As measured, ZnS (phase not stated) has an ionisation energy of 7.5 eV. Within r2SCAN, the (10-10) surface of 6H-ZnS in P63mc (4.4 Å film) is found to have an E_vac − E_VBM of 5.12 eV.
The (100) face of TiVO4 in P-42_1m, no. 113 (6.8 Å film) was studied in SevenNet-0 (machine-learned potential), where its surface energy σ equals 0.59 J/m^2.
Within PW91, a (110) surface slab of NaBi (about 12 Å thick ({100} on the underlying cubic axes), with Cd for the outermost Na) is found to have a work function Φ of 4.16 eV.
Within PBEsol, the (100) surface of MgPb in Pmma (13.3 Å film) is found to have a work function Φ of 3.83 eV.